First-principles data

Q: What does PBE give for ordered Mg0.5Zn0.5GeO2 [Cmmm] (remark: doubtful: the cell and its end members may not have kept one structure)?
A: The ΔH_mix relative to Mg3ZnO4 (Cmmm) and Ge3ZnO4 (Cmmm) is 75.54 meV/atom.